First-principles data

| formula | case | theory | remark | result |
|---|---|---|---|---|
| amorphous indium gallium zinc oxide with an atomic ratio of In:Ga:Zn = 3:2:1 | O atom (neighbours Ga at 2.04 Å (which has 5 O), In at 2.06 Å (6 O), In at 2.15 Å (6 O), In at 2.27 Å (5 O); 2.95 Å from the defect) at an O vacancy (charge +1; the missing O was bonded to 2 In and 2 Ga; nearest metals In at 2.1 Å, Ga at 2.3 Å, In at 2.3 Å, Ga at 2.4 Å and In at 3.0 Å) | LAK on r2SCAN geometries | a learned potential made the glass; it may ionize in a larger cell; this form is never the stable one in HSE06 | s-channel spin population in the atom's projector augmented-wave sphere 0.006 electrons; spin-up minus spin-down p occupancy of the atom's PAW sphere 0.031 electrons |
| amorphous indium gallium zinc oxide with an atomic ratio of In:Ga:Zn = 1:1:2 | Zn atom (neighbours O at 1.90, 1.99, 2.02 and 2.31 Å; nearest metal Zn at 2.87 Å; 2.35 Å from the defect) at interstitial H (charge 0; as H on metal; nearest metals Zn at 1.7 Å, In at 2.2 Å, Zn at 2.4 Å, Zn at 2.6 Å and Zn at 3.2 Å) | r²SCAN | a learned potential made the glass; the structure isn't a minimum in HSE06; this form is never the stable one in HSE06 | s-channel spin population in the atom's projector augmented-wave sphere -0.002 electrons; spin-up minus spin-down p occupancy of the atom's PAW sphere -0.001 electrons; l = 2 spin population in the atom's PAW augmentation sphere 0.005 electrons |
| amorphous Ga2O3 | O atom (neighbours Ga at 1.85 Å (which has 4 O), Ga at 1.97 Å (5 O), Ga at 1.99 Å (5 O); 1.47 Å from the defect) at an O vacancy (charge +1; the missing O was bonded to 3 Ga; nearest metals Ga at 1.7 Å, Ga at 2.1 Å, Ga at 2.4 Å, Ga at 3.2 Å and Ga at 3.4 Å) | HSE06 on r2SCAN geometries | a learned potential made the glass; this form is never the stable one in HSE06 | s-channel spin population in the atom's projector augmented-wave sphere 0.012 electrons; spin-up minus spin-down p occupancy of the atom's PAW sphere 0.059 electrons |
| melt-quenched amorphous InGaZnO4 (quench rate 3 K/ps) | Ga atom (neighbours O at 1.82, 1.85 and 1.90 Å; nearest metal Ga at 3.11 Å; 1.86 Å from the defect) with the most spin in its sphere at an O vacancy (charge +1; the missing O was bonded to 1 Ga and 3 Zn; nearest metals Ga at 1.9 Å, Zn at 2.1 Å, Zn at 2.8 Å, Zn at 3.1 Å and Ga at 3.3 Å) | LAK on r2SCAN geometries | a learned potential made the glass; it may ionize in a larger cell; this form is never the stable one in HSE06 | s-channel spin population in the atom's projector augmented-wave sphere 0.117 electrons; spin-up minus spin-down p occupancy of the atom's PAW sphere 0.113 electrons; l = 2 spin population in the atom's PAW augmentation sphere -0.001 electrons |
| amorphous indium gallium zinc oxide with an atomic ratio of In:Ga:Zn = 2:1:3 | In atom (neighbours O at 2.11, 2.13, 2.16, 2.19 and 2.19 Å; nearest metal Zn at 2.93 Å; 2.36 Å from the defect) at an O vacancy (charge +1; the missing O was bonded to 2 In and 2 Zn; nearest metals In at 1.9 Å, Zn at 2.1 Å, In at 2.4 Å, Zn at 2.5 Å and Zn at 3.5 Å) | HSE06 on r2SCAN geometries | a learned potential made the glass; this form is never the stable one in HSE06 | s-channel spin population in the atom's projector augmented-wave sphere 0.002 electrons; spin-up minus spin-down p occupancy of the atom's PAW sphere 0.003 electrons; l = 2 spin population in the atom's PAW augmentation sphere 0.003 electrons |
| amorphous indium gallium zinc oxide with an atomic ratio of In:Ga:Zn = 1:3:2 | O atom (neighbours Ga at 1.80 Å (which has 3 O), Zn at 1.94 Å (4 O), Zn at 2.01 Å (4 O); 1.85 Å from the defect) at an O vacancy (charge +1; the missing O was bonded to 2 Ga and 1 Zn; nearest metals Ga at 1.6 Å, Ga at 1.9 Å, Zn at 2.1 Å, Zn at 3.8 Å and Ga at 3.8 Å) | LAK on r2SCAN geometries | a learned potential made the glass; this form is never the stable one in HSE06 | s-channel spin population in the atom's projector augmented-wave sphere 0.006 electrons; spin-up minus spin-down p occupancy of the atom's PAW sphere 0.070 electrons |
| a-InGaO (In:Ga = 2:1) | O atom (neighbours Ga at 1.89 Å (which has 4 O), In at 2.16 Å (5 O), In at 2.31 Å (6 O), In at 2.35 Å (6 O); 2.71 Å from the defect) at an O vacancy (charge +1; the missing O was bonded to 1 In and 2 Ga; nearest metals Ga at 2.0 Å, In at 2.1 Å, Ga at 2.6 Å, Ga at 2.9 Å and In at 3.6 Å) | LAK on r2SCAN geometries | a learned potential made the glass; the structure isn't a minimum in HSE06; it may ionize in a larger cell; this form is never the stable one in HSE06 | s-channel spin population in the atom's projector augmented-wave sphere 0.005 electrons; spin-up minus spin-down p occupancy of the atom's PAW sphere 0.032 electrons |
| amorphous indium gallium zinc oxide with an atomic ratio of In:Ga:Zn = 1:2:1 | Zn atom (neighbours O at 1.94, 1.97, 2.00, 2.17 and 2.35 Å; nearest metal Zn at 2.89 Å; 2.35 Å from the defect) at interstitial H (charge 0; as unbonded H; nearest metals Zn at 2.3 Å, Ga at 2.5 Å, Zn at 2.7 Å, Ga at 2.7 Å and In at 2.7 Å) | HSE06 on r2SCAN geometries | a learned potential made the glass; this form is never the stable one in HSE06 | s-channel spin population in the atom's projector augmented-wave sphere -0.004 electrons; spin-up minus spin-down p occupancy of the atom's PAW sphere -0.004 electrons; l = 2 spin population in the atom's PAW augmentation sphere 0.004 electrons |
| amorphous Ga-Zn oxide (Ga:Zn = 5:1) | Ga atom (neighbours O at 1.88, 1.91, 1.96 and 2.04 Å; H at 1.71 Å; nearest metal Ga at 2.89 Å; 1.71 Å from the defect) at an O vacancy holding one H (charge 0; as H on metal; the missing O was bonded to 3 Ga; nearest metals Ga at 1.7 Å, Ga at 1.9 Å, Ga at 2.1 Å, Ga at 3.4 Å and Ga at 3.5 Å) | LAK on r2SCAN geometries | a learned potential made the glass; it may ionize in a larger cell; this form is never the stable one in HSE06 | s-channel spin population in the atom's projector augmented-wave sphere 0.038 electrons; spin-up minus spin-down p occupancy of the atom's PAW sphere 0.047 electrons; l = 2 spin population in the atom's PAW augmentation sphere 0.010 electrons |
| a-GaZnO (Ga:Zn = 2:1) | O atom (neighbours Ga at 1.81 Å (which has 4 O), Ga at 1.86 Å (3 O), Zn at 1.98 Å (5 O); 2.92 Å from the defect) at an O vacancy (charge +1; the missing O was bonded to 2 Ga and 2 Zn; nearest metals Ga at 1.8 Å, Zn at 2.1 Å, Ga at 2.4 Å, Zn at 2.5 Å and Ga at 3.4 Å) | r²SCAN | a learned potential made the glass; this form is never the stable one in HSE06 | s-channel spin population in the atom's projector augmented-wave sphere 0.006 electrons; spin-up minus spin-down p occupancy of the atom's PAW sphere 0.050 electrons |
| amorphous In-Ga oxide (In:Ga = 1:5) | Ga atom (neighbours O at 1.85, 1.88, 1.89 and 2.05 Å; nearest metal Ga at 2.71 Å; 1.48 Å from the defect) at an O vacancy (charge +1; the missing O was bonded to 3 Ga; nearest metals Ga at 1.5 Å, Ga at 1.9 Å, Ga at 2.1 Å, Ga at 3.2 Å and Ga at 3.5 Å) | HSE06 on r2SCAN geometries | a learned potential made the glass; this form is never the stable one in HSE06 | s-channel spin population in the atom's projector augmented-wave sphere 0.019 electrons; spin-up minus spin-down p occupancy of the atom's PAW sphere 0.025 electrons; l = 2 spin population in the atom's PAW augmentation sphere 0.016 electrons |
| a-GaZnO (Ga:Zn = 1:2) | O atom (neighbours Zn at 1.95 Å (which has 4 O), Zn at 1.96 Å (3 O), Zn at 1.97 Å (4 O), Zn at 2.00 Å (4 O); 3.31 Å from the defect) at an O vacancy (charge +1; the missing O was bonded to 4 Zn; nearest metals Zn at 1.7 Å, Zn at 2.1 Å, Zn at 2.1 Å, Zn at 2.6 Å and Zn at 3.2 Å) | r²SCAN | a learned potential made the glass; this form is never the stable one in HSE06 | s-channel spin population in the atom's projector augmented-wave sphere 0.005 electrons; spin-up minus spin-down p occupancy of the atom's PAW sphere 0.035 electrons |
| a-InZnO (In:Zn = 1:1) | O atom (neighbours Zn at 1.93 Å (which has 3 O), In at 2.06 Å (5 O), Zn at 2.08 Å (4 O); 2.64 Å from the defect) at an O vacancy (charge +1; the missing O was bonded to 3 In and 1 Zn; nearest metals Zn at 1.8 Å, In at 2.1 Å, In at 2.1 Å, In at 2.9 Å and In at 3.1 Å) | HSE06 on r2SCAN geometries | a learned potential made the glass; it may ionize in a larger cell; this form is never the stable one in HSE06 | s-channel spin population in the atom's projector augmented-wave sphere 0.004 electrons; spin-up minus spin-down p occupancy of the atom's PAW sphere 0.069 electrons |
| amorphous In-Ga-Zn oxide (In:Ga:Zn = 3:1:2) | In atom (neighbours O at 2.08, 2.09, 2.18, 2.39 and 2.53 Å; nearest metal Zn at 3.24 Å; 1.98 Å from the defect) with the most spin in its sphere at an O vacancy (charge +1; the missing O was bonded to 3 In; nearest metals In at 2.0 Å, In at 2.0 Å, In at 2.2 Å, Ga at 3.5 Å and Zn at 3.7 Å) | r²SCAN | a learned potential made the glass; this form is never the stable one in HSE06 | s-channel spin population in the atom's projector augmented-wave sphere 0.059 electrons; spin-up minus spin-down p occupancy of the atom's PAW sphere 0.051 electrons; l = 2 spin population in the atom's PAW augmentation sphere 0.006 electrons |
| amorphous In-Ga-Zn oxide (In:Ga:Zn = 2:1:1) | O atom (neighbours Zn at 1.97 Å (which has 4 O), In at 2.15 Å (4 O), In at 2.16 Å (5 O), In at 2.44 Å (6 O); 2.57 Å from the defect) at interstitial H (charge 0; as H on metal; nearest metals Zn at 1.8 Å, Zn at 1.9 Å, In at 2.0 Å, Zn at 2.4 Å and Ga at 3.2 Å) | HSE06 on r2SCAN geometries | a learned potential made the glass; this form is never the stable one in HSE06 | s-channel spin population in the atom's projector augmented-wave sphere 0.003 electrons; spin-up minus spin-down p occupancy of the atom's PAW sphere 0.083 electrons |
| amorphous indium gallium zinc oxide with an atomic ratio of In:Ga:Zn = 1:3:6 | Ga atom (neighbours O at 1.80, 1.83, 1.88 and 1.90 Å; nearest metal Zn at 3.11 Å; 4.53 Å from the defect) at an O vacancy (charge +1; the missing O was bonded to 1 Ga and 3 Zn; nearest metals Zn at 1.7 Å, Zn at 2.0 Å, Zn at 2.6 Å, Ga at 2.7 Å and Ga at 3.4 Å) | LAK on r2SCAN geometries | a learned potential made the glass; this form is never the stable one in HSE06 | s-channel spin population in the atom's projector augmented-wave sphere 0.002 electrons; spin-up minus spin-down p occupancy of the atom's PAW sphere 0.003 electrons; l = 2 spin population in the atom's PAW augmentation sphere 0.001 electrons |
| amorphous indium gallium zinc oxide with an atomic ratio of In:Ga:Zn = 3:1:1 | O atom (neighbours In at 2.09 Å (which has 5 O), In at 2.19 Å (6 O), In at 2.27 Å (5 O), In at 2.27 Å (5 O); 2.54 Å from the defect) at an O vacancy (charge +1; the missing O was bonded to 3 In and 1 Zn; nearest metals In at 2.1 Å, In at 2.3 Å, Zn at 2.6 Å, In at 2.7 Å and Zn at 2.9 Å) | HSE06 on r2SCAN geometries | a learned potential made the glass; it may ionize in a larger cell; this form is never the stable one in HSE06 | s-channel spin population in the atom's projector augmented-wave sphere 0.007 electrons; spin-up minus spin-down p occupancy of the atom's PAW sphere 0.018 electrons |
| amorphous In-Ga-Zn oxide (In:Ga:Zn = 4:1:1) | Ga atom (neighbours O at 1.80, 1.86 and 1.87 Å; nearest metal Zn at 3.00 Å; 2.33 Å from the defect) with the most spin in its sphere at an O vacancy holding one H (charge 0; as H on metal; the missing O was bonded to 2 In, 1 Ga and 1 Zn; nearest metals Zn at 2.0 Å, In at 2.3 Å, In at 2.3 Å, Ga at 2.3 Å and Ga at 3.3 Å) | r²SCAN | a learned potential made the glass; it may ionize in a larger cell; this form is never the stable one in HSE06 | s-channel spin population in the atom's projector augmented-wave sphere 0.050 electrons; spin-up minus spin-down p occupancy of the atom's PAW sphere 0.062 electrons; l = 2 spin population in the atom's PAW augmentation sphere 0.011 electrons |
| a-InGaO (In:Ga = 1:1) | In atom (neighbours O at 2.07, 2.15, 2.16 and 2.44 Å; nearest metal Ga at 3.32 Å; 2.15 Å from the defect) with the most spin in its sphere at an O vacancy (charge +1; the missing O was bonded to 2 In and 1 Ga; nearest metals In at 2.1 Å, In at 2.3 Å, Ga at 3.3 Å, In at 3.4 Å and In at 3.6 Å) | LAK on r2SCAN geometries | a learned potential made the glass; it may ionize in a larger cell; this form is never the stable one in HSE06 | s-channel spin population in the atom's projector augmented-wave sphere 0.159 electrons; spin-up minus spin-down p occupancy of the atom's PAW sphere 0.067 electrons; l = 2 spin population in the atom's PAW augmentation sphere -0.006 electrons |
| amorphous In-Zn oxide (In:Zn = 1:5) | O atom (neighbours Zn at 1.95 Å (which has 4 O), Zn at 1.98 Å (4 O), Zn at 2.03 Å (4 O), Zn at 2.06 Å (4 O); H at 2.18 Å; 2.18 Å from the defect) at interstitial H (charge 0; as H on metal; nearest metals Zn at 1.7 Å, Zn at 1.7 Å, Zn at 2.6 Å, Zn at 2.8 Å and Zn at 2.9 Å) | HSE06 on r2SCAN geometries | a learned potential made the glass; this form is never the stable one in HSE06 | s-channel spin population in the atom's projector augmented-wave sphere 0.006 electrons; spin-up minus spin-down p occupancy of the atom's PAW sphere 0.118 electrons |
| a-GaZnO (Ga:Zn = 1:5) | O atom (neighbours Zn at 1.94 Å (which has 4 O), Ga at 1.94 Å (5 O), Zn at 1.95 Å (3 O), Zn at 2.04 Å (5 O); 4.56 Å from the defect) at an O vacancy holding one H (charge 0; as H on metal; the missing O was bonded to 1 Ga and 2 Zn; nearest metals Ga at 1.6 Å, Zn at 2.1 Å, Zn at 2.9 Å, Zn at 3.1 Å and Zn at 3.5 Å) | r²SCAN | a learned potential made the glass; this form is never the stable one in HSE06 | s-channel spin population in the atom's projector augmented-wave sphere 0.003 electrons; spin-up minus spin-down p occupancy of the atom's PAW sphere 0.044 electrons |
| a-InZnO (In:Zn = 1:3) | Zn atom (neighbours O at 1.93, 1.94, 2.00 and 2.04 Å; nearest metal Zn at 2.99 Å; 4.14 Å from the defect) at an O vacancy holding two H (charge +1; as two H on metals; the missing O was bonded to 4 Zn; nearest metals Zn at 1.7 Å, Zn at 2.0 Å, Zn at 2.5 Å, Zn at 3.2 Å and Zn at 3.5 Å) | r²SCAN | a learned potential made the glass; the structure isn't a minimum in HSE06; this form is never the stable one in HSE06 | s-channel spin population in the atom's projector augmented-wave sphere -0.003 electrons; spin-up minus spin-down p occupancy of the atom's PAW sphere 0.001 electrons; l = 2 spin population in the atom's PAW augmentation sphere 0.016 electrons |
| amorphous indium gallium zinc oxide with an atomic ratio of In:Ga:Zn = 1:1:4 | In atom (neighbours O at 2.07, 2.08, 2.18, 2.19 and 2.23 Å; nearest metal Zn at 2.98 Å; 4.87 Å from the defect) at an O vacancy (charge +1; the missing O was bonded to 4 Zn; nearest metals Zn at 2.0 Å, Zn at 2.1 Å, Zn at 2.2 Å, Zn at 3.2 Å and Zn at 3.3 Å) | r²SCAN | a learned potential made the glass; this form is never the stable one in HSE06 | s-channel spin population in the atom's projector augmented-wave sphere 0.002 electrons; spin-up minus spin-down p occupancy of the atom's PAW sphere 0.001 electrons; l = 2 spin population in the atom's PAW augmentation sphere 0.000 electrons |
| amorphous In-Ga-Zn oxide (In:Ga:Zn = 2:1:2) | O atom (neighbours Zn at 2.01 Å (which has 4 O), In at 2.13 Å (4 O), In at 2.17 Å (5 O), Zn at 2.24 Å (5 O); 3.65 Å from the defect) at an O vacancy (charge +1; the missing O was bonded to 3 In; nearest metals In at 2.1 Å, In at 2.2 Å, In at 2.6 Å, In at 3.3 Å and Zn at 3.5 Å) | r²SCAN | a learned potential made the glass; this form is never the stable one in HSE06 | s-channel spin population in the atom's projector augmented-wave sphere 0.004 electrons; spin-up minus spin-down p occupancy of the atom's PAW sphere 0.051 electrons |